DFT results

Within DFT (r2SCAN), Y10Si17 (space group Imm2) is found to have a resistivity–mean free path product along the worst axis of 48.9 ×10⁻¹⁶ Ω m².

Within r2SCAN+rVV10, Ba5RhP (space group P21/m) is found to have a resistivity–mean free path product along the worst axis of 737 ×10⁻¹⁶ Ω m².

SrRhGeSi2 (space group I4mm) was studied in DFT (r2SCAN), where its resistivity–mean free path product along the worst axis equals 19.7 ×10⁻¹⁶ Ω m².

Ba2MgAg7 (space group P-4m2) was studied in DFT (r2SCAN), where its resistivity–mean free path product along the worst axis equals 22.5 ×10⁻¹⁶ Ω m².

TiNi5Al2 (space group I4/mmm) was studied in DFT (r2SCAN), where its resistivity–mean free path product along the worst axis equals 26.5 ×10⁻¹⁶ Ω m².

CaCu5Al2 (space group Immm) was studied in DFT (r2SCAN), where its resistivity–mean free path product along the worst axis equals 14.0 ×10⁻¹⁶ Ω m².

Within DFT (r2SCAN), La2Au2Zn (space group P4/mbm) is found to have a resistivity–mean free path product along the worst axis of 16.1 ×10⁻¹⁶ Ω m².

Within DFT (r2SCAN), ScIrSb (space group Pnma) is found to have a resistivity–mean free path product along the worst axis of 34.9 ×10⁻¹⁶ Ω m².

La5In2 (space group C2/c) was studied in DFT (r2SCAN), where its resistivity–mean free path product along the worst axis equals 38.4 ×10⁻¹⁶ Ω m².

Within DFT (r2SCAN), TiNb5 (space group Cmmm) is found to have a resistivity–mean free path product along the worst axis of 7.19 ×10⁻¹⁶ Ω m².

Zr2Mn2Sn (space group Cmmm) was studied in DFT (r2SCAN), where its resistivity–mean free path product along the worst axis equals 32.0 ×10⁻¹⁶ Ω m².

Ag2InGa2 (space group P63/mmc) was studied in DFT (r2SCAN), where its resistivity–mean free path product along the worst axis equals 20.4 ×10⁻¹⁶ Ω m².

Within DFT (r2SCAN), CuSe2 (space group P6_3/mmc) is found to have a resistivity–mean free path product along the worst axis of 18.1 ×10⁻¹⁶ Ω m².

Ag2Al (space group P2_1/m) was studied in DFT (r2SCAN), where its resistivity–mean free path product along the worst axis equals 14.3 ×10⁻¹⁶ Ω m².

Sc4Bi2O (space group I4/mmm) was studied in DFT (r2SCAN), where its resistivity–mean free path product along the worst axis equals 49.0 ×10⁻¹⁶ Ω m².

Within DFT (r2SCAN), V2Sb (space group I4/mmm) is found to have a resistivity–mean free path product along the worst axis of 244 ×10⁻¹⁶ Ω m².

Within r2SCAN+rVV10, ordered La3GeTe1.5Se0.5 (space group C2/m) is found to have a resistivity–mean free path product along the worst axis of 33.8 ×10⁻¹⁶ Ω m².

Within DFT (r2SCAN), ZnIn9Bi2 (space group P4/mmm) is found to have a resistivity–mean free path product along the worst axis of 26.2 ×10⁻¹⁶ Ω m².

Ti3PdC (space group Imma) was studied in DFT (r2SCAN), where its resistivity–mean free path product along the worst axis equals 27.5 ×10⁻¹⁶ Ω m².

Within DFT (r2SCAN), TiCrC2 (space group P6_3/mmc) is found to have a resistivity–mean free path product along the worst axis of 200 ×10⁻¹⁶ Ω m².

Within DFT (r2SCAN), Ta5Sn2Si (space group I4/mcm) is found to have a resistivity–mean free path product along the worst axis of 26.4 ×10⁻¹⁶ Ω m².

Within DFT (r2SCAN), YNi3Ge2 (space group C2/m) is found to have a resistivity–mean free path product along the worst axis of 27.2 ×10⁻¹⁶ Ω m² and a current spin polarization of 8 %.

Cu3Au7Al2 (space group P-1) was studied in DFT (r2SCAN), where its resistivity–mean free path product along the worst axis equals 20.3 ×10⁻¹⁶ Ω m².

La2In5Sn (space group Pbam) was studied in DFT (r2SCAN), where its resistivity–mean free path product along the worst axis equals 17.6 ×10⁻¹⁶ Ω m².

Within DFT (r2SCAN), Ag4Al7 (space group C2/m) is found to have a resistivity–mean free path product along the worst axis of 13.6 ×10⁻¹⁶ Ω m².

Y2PdGe2 (space group C2/m) was studied in DFT (r2SCAN), where its resistivity–mean free path product along the worst axis equals 37.8 ×10⁻¹⁶ Ω m² and its current spin polarization equals 8 %.

Within DFT (r2SCAN), LaFeIn5 (space group P4/mmm) is found to have a resistivity–mean free path product along the worst axis of 31.1 ×10⁻¹⁶ Ω m².

Within DFT (r2SCAN), SrPd2SbAs (space group P4/nmm) is found to have a resistivity–mean free path product along the worst axis of 53.6 ×10⁻¹⁶ Ω m².

CeOs2B2 (space group Fddd) was studied in DFT (r2SCAN), where its resistivity–mean free path product along the worst axis equals 24.7 ×10⁻¹⁶ Ω m² and its current spin polarization equals -49 %.

SrAu2ZnGe (space group Imm2) was studied in DFT (r2SCAN), where its resistivity–mean free path product along the worst axis equals 20.7 ×10⁻¹⁶ Ω m².

Y3Pd2Au3 (space group P-62m) was studied in DFT (r2SCAN), where its resistivity–mean free path product along the worst axis equals 17.2 ×10⁻¹⁶ Ω m².

Ca2Ag3Al5 (space group Ibam) was studied in DFT (r2SCAN), where its resistivity–mean free path product along the worst axis equals 16.7 ×10⁻¹⁶ Ω m².